Calculated properties

| crystal | space group | system | functional | result |
|---|---|---|---|---|
| SnPbTe2 | - | (110) slab, thickness ≈ 10 Å, indexed as {100} in the underlying cubic cell, Zn substituted for the outermost Sn | PBEsol | workfunction 4.84 eV |
| AlGaMgO4 | #74 | neutral O vacancy (next to 2 Al, 1 Ga and 1 Mg), 28-site supercell | HSE06@PBE | calculated width of the largest electronic gap close to EF 3.288 eV; calculated highest occupied to lowest unoccupied eigenvalue gap 3.288 eV |
| Ga3InTe2Se2 | #156 | substitutional Si on the Ga site (next to 1 Ga and 3 Te), doped with 16.7% silicon | LDA | calculated highest occupied to lowest unoccupied eigenvalue gap 0.000 eV |
| GeSi3O8 | P-4 | Al substituting for Si (site 2 of 2), 1 in 6 | PBEsol | energy of substitution 2.70 eV |
| GeSi2N4 | #11 | (0 1 0) surface plane, 7.4 Å thick film | HSE03 | calculated band-gap energy 1.95 eV |
| SnSi6C7 | R3m | - | GFN1-xTB (tight binding) | bulk modulus K 201 GPa |
| ZrLi2F6 | #162 | (10-10) surface plane, 4.3 Å thick film | PET-MAD-S 1.6+D3(BJ) (machine-learned potential) | surface energy 0.51 J/m^2 |
| VSiC2 | #160 | (11-20) surface plane, 7.7 Å thick film | PBE | workfunction 4.30 eV |